## low-density amorphous InGaZnO4 (5.53 g/cm³), Ga atom (bonded to 4 O; 3.43 Å from the defect) at interstitial H (charge -1; as H on metal; nearest metals In at 1.7 Å, Ga at 2.9 Å, In at 2.9 Å, Ga at 3.4 Å and Ga at 3.5 Å)
r²SCAN results
remark: not checked against measurements; a learned potential made the glass; usually not the lowest form at this charge; includes a lasting rearrangement of the glass; without the cell's charged background, about 0.2 eV higher per unit of positive charge; with the core hole its sign may differ
Ga 1s binding energy shift without final-state effects, relative to the Ga average in the defect-free film: 0.11 eV
Ga 1s binding energy shift in the initial-state approximation, relative to the same atom without the defect: -0.02 eV